MoO2I_ads → MoOI_ads + O_ads on silicon-terminated tetragonal MoSi2(112) by r2SCAN+rVV10//rev-vdW-DF2 (remark: this method puts whole depositions too far uphill; the surface itself rearranges) -> reaction energy (each species adsorbed separately) -0.10 eV
the reaction CH3CH2CH2CH* → CH3CH2CH2C* + H* on Si-terminated TiSi(210) (axes b < c < a) by RPBE//rev-vdW-DF2 (remark: not checked against measurements) -> reaction energy (each species adsorbed separately) 0.45 eV
bare Ru(0001) facet, reaction Co(C5H5)(CO)* → Co(C5H5)* + CO* (further dissociation; following CoCp(CO)2 → Co(C5H5)(CO)* + CO*; the grafted Co is bonded to three Ru of the surface), lateral cell area of 1.01 nm² by r2SCAN+rVV10 (remark: not checked against measurements; a structure isn't fully relaxed) -> reaction energy (to the product, at the best site found) 0.05 eV
SiFCH3(ads) → SiCH3(ads) + F(ads) on NiSi(111) with mixed Ni/Si termination by optB88-vdW//rev-vdW-DF2 (remark: not checked against measurements) -> reaction energy (each species adsorbed separately) -0.73 eV
amorphous SiO2 with 4.1 OH per nm², reaction [C2H3O2]* + WF6 → F* + [C2H3O2]WF5 at a full inhibitor layer of acetic acid (bound by AcOH + OH* → C2H3O2* + H2O; 3.4 per nm²), 1.45 nm² cell by HSE06-D3(BJ)//r2SCAN+rVV10 (remark: not checked against measurements; one patch of a glass that a learned potential made; the slab has a lower form) -> reaction energy (from the separated reactants to the adsorbed products) -0.97 eV, reaction energy (from the separated reactants to the separated products) 0.07 eV
reaction Ti(CH3CH(CH3)O)3(NH)* → Ti(CH3CH(CH3)O)2(NH)* + CH3CH(CH3)O* on N/Ti-terminated TiN(100) by RPBE//rev-vdW-DF2 (remark: this method puts whole depositions too far uphill) -> reaction energy (each species adsorbed separately) 0.25 eV
HfO2 (amorphous, bare surface), reaction MoO2Cl2 → MoO2Cl* + Cl* (dissociative adsorption), lateral cell size 1.19 nm² by r2SCAN+rVV10 (remark: not checked against measurements; one patch of a glass that a learned potential made) -> reaction energy (from the separated reactants to the product) -2.87 eV, reaction energy (from the separated reactants to the product, at the best site found) -3.81 eV
reaction Co(EtCp)* + O* → Co* + cyclo[C(CH2CH3)(O)CHCHCHCH]* on Co(0001) by RPBE//rev-vdW-DF2 (remark: this method puts whole depositions too far uphill) -> reaction energy (each species adsorbed separately) 1.81 eV
elementary step C2* → 2C* on the (321) facet of Mo by r2SCAN+rVV10//rev-vdW-DF2 (remark: not checked against measurements) -> reaction energy (each species adsorbed separately) 0.34 eV
CH3C(O)2CHC(CH3)O* dissociation into CH3C(CH)O* and CH3C(O)O* on Ir(111) by r2SCAN+rVV10//rev-vdW-DF2 (remark: not checked against measurements) -> reaction energy (each species adsorbed separately) -1.32 eV
the reaction BHCl2* → BHCl* + Cl* on Cu(111) by rev-vdW-DF2 (remark: not checked against measurements) -> reaction energy (each species adsorbed separately) -0.10 eV
reaction Ni(Me-amd)* → Ni(CH3NC(CH3)NCH2)* + H* on Ni-terminated δ-Ni2Si(100) (axes b < a < c), Me-amd: N,N'-dimethylacetamidinate by optB88-vdW//rev-vdW-DF2 (remark: this method puts whole depositions too far uphill) -> reaction energy (each species adsorbed separately) 0.38 eV
otherwise hydrogen-covered 4H-SiC(11-20), reaction N2(g) → N2* (addition to dangling bonds; one N atom bonds to each site) at two top atoms that surface each other across a trough (bare Si and bare C), lateral cell area of 1.07 nm² by RPBE//r2SCAN+rVV10 (remark: not checked against measurements) -> reaction energy (from the separated reactants to the product) 0.08 eV
H-terminated Si(001)-(2×1) with one subsurface Ge atom directly below the reaction site, reaction H* + H* → H2(g) (recombinative desorption) at the two atoms of one dimer (Si-H and Si-H), lateral cell area of 2.36 nm² by ωB97M-V//r2SCAN+rVV10 with a CCSD(T) cluster correction (remark: not checked against measurements) -> reaction energy (to the separated products) 2.26 eV, reaction energy (to the adsorbed products, before desorption) 2.21 eV, desorption energy of the gaseous product 0.05 eV
clean Al-adatom AlN(000-1)-(2×2) surface, reaction In(CH3)3(g) → In(CH3)2* + CH3* (dissociative adsorption; In(CH3)2 goes to the N rest atom and CH3 to the Al adatom) at an adatom and the nearest rest atom (bare Al and bare N), lateral cell area of 1.00 nm² by RPBE//r2SCAN+rVV10 (remark: not checked against measurements) -> reaction energy (from the separated reactants to the product, at the best site found) -1.60 eV
bare (111) facet of Cu2O, ligand transfer O* + NbF5 → O-NbF4* + F*, which hands F to a top Cu atom (originally bonded to 1 O), A = 1.24 nm² per surface cell by rev-vdW-DF2//r2SCAN+rVV10 (remark: not checked against measurements; other bonds change too) -> reaction energy (from the separated reactants to the product, at the best site found) -1.46 eV
TiC (100), bare, reaction SiMe3(NMe2) → SiMe3* + NMe2* (SiMe3(NMe2) = (dimethylamino)trimethylsilane), slab cell with a surface area of 1.21 nm² by rev-vdW-DF2//r2SCAN+rVV10 (remark: not checked against measurements) -> reaction energy (from the separated reactants to the adsorbed products, with the surface annealed) -0.93 eV
surface step Si2H6* + Br* ⟶ SiH3SiH2* + HBr* on NbSi2(10-12) terminated by Si by optB88-vdW//rev-vdW-DF2 (remark: not checked against measurements) -> reaction energy (each species adsorbed separately) 0.95 eV
TaBr5* + SiCl3* → TaBr4* + SiBrCl3* on TaSi2(10-12) (Si termination) by rev-vdW-DF2 (remark: this method puts whole depositions too far uphill) -> reaction energy (each species adsorbed separately) 0.38 eV
the reaction Al(CH3)ClI* → AlClI* + CH3* on Al-terminated θ-CuAl2(001) by optB88-vdW//rev-vdW-DF2 (remark: this method puts whole depositions too far uphill) -> reaction energy (each species adsorbed separately) 0.19 eV
amorphous Al2O3 with 7.2 OH per nm², reaction RuCp2 → Ru(C5H5)* + C5H5* (RuCp2 = bis(cyclopentadienyl)ruthenium), 1.11 nm² cell by optB88-vdW//r2SCAN+rVV10 (remark: not checked against measurements; one patch of a glass that a learned potential made; the slab has a lower form) -> reaction energy (from the separated reactants to the adsorbed products, with the surface annealed) 1.73 eV
the reaction TiBr4* + AlH3* → AlH3Br* + TiBr3* on Al-terminated γ-TiAl(110) by rev-vdW-DF2 (remark: this method puts whole depositions too far uphill; a bond is so stretched that an adsorbate may be little more than its pieces) -> reaction energy (each species adsorbed separately) -0.27 eV
bare Si(100), with buckled dimers (p(2×2)), etch step (*Si)2(*SiF)SiF → (*Si)2SiF2 + *Si (F moving from its neighbour; once the site has reacted with 1 F2), 1.18 nm² cell by rev-vdW-DF2//r2SCAN+rVV10 (remark: not checked against measurements) -> reaction energy 1.41 eV
amorphous Si3N4 with surface densities of 4.3 NH2 and 4.3 NH per nm², reaction benzaldehyde → C7H6O* (in which the surface's Si-N bond parts), slab cell with a surface area of 1.16 nm² by rev-vdW-DF2//r2SCAN+rVV10 (remark: not checked against measurements; its edge-sharing tetrahedra may be unusually reactive; one patch of a glass that a learned potential made; the slab has a lower form) -> reaction energy (from the separated reactants to the adsorbed products, with the surface annealed) -1.25 eV
LaAlO3 glass, reaction La-O + NH3 → La-NH2 + H-O of one molecule with one La-O bond, lowest among the bonds of this kind examined by r2SCAN on r2SCAN+rVV10 geometries (remark: the same calculation in r2SCAN+rVV10 missed its lab check on reaction energies; a learned potential made the glass; the search is unsure in glasses with a metal; the attacked bond doesn't fully break) -> reaction energy (from the free gas and the empty glass, negative if favourable) -0.48 eV
splitting of surface-bound AlH into adsorbed aluminum and hydrogen atoms on Rh(111) by optB88-vdW//rev-vdW-DF2 (remark: this method puts whole depositions too far uphill) -> reaction energy (each species adsorbed separately) -0.10 eV
hydroxylated m-ZrO2(-111) with 4.5 bridging OH/nm², reaction MoCl5 → MoCl4* + Cl* at a full inhibitor layer of bis(dimethylamino)dimethylsilane (bound by SiMe2(NMe2)2 + H* → SiC4H12N* + C2H7N; 2.3 per nm²), less one molecule per cell,, slab cell with a surface area of 1.33 nm² by r2SCAN+rVV10 (remark: not checked against measurements; in the adsorbed product the ligand only bridges to the surface; other bonds change too) -> reaction energy (from the separated reactants to the adsorbed products) -3.43 eV
CHCC* dissociation into CH* and C2* on W(110) by rev-vdW-DF2 (remark: not checked against measurements) -> reaction energy (each species adsorbed separately) -1.25 eV
CH3CH2CH2CH3* → CH3CH2CH2CH2* + H* on the Si-terminated CoSi2(111) surface by optB88-vdW//rev-vdW-DF2 (remark: not checked against measurements) -> reaction energy (each species adsorbed separately) 0.04 eV
surface step H2O* + I* ⟶ HI* + OH* on Al3Ti(110) terminated by Al by r2SCAN+rVV10//rev-vdW-DF2 (remark: not checked against measurements) -> reaction energy (each species adsorbed separately) 0.60 eV
(2×1)-reconstructed Ge(100) surface with each dimer atom capped by a single H, etch step F2(g) → F (on a further Ge) + F (on the site's own Ge), with none of the surface's bonds parted (the first reaction of F2 near the Ge-Ge back bond of (*Ge)2GeF2; once the site has reacted with 1 HF), 1.28 nm² slab model by r2SCAN+rVV10 (remark: not checked against measurements) -> reaction energy (from the separated reactants to the product) -4.46 eV
dissociation step *Al(C2H5)Cl2 → *AlCl2 + *C2H5 on the (111) facet of Al3Sc terminated by both Al and Sc by optB88-vdW//rev-vdW-DF2 (remark: this method puts whole depositions too far uphill) -> reaction energy (each species adsorbed separately) 0.27 eV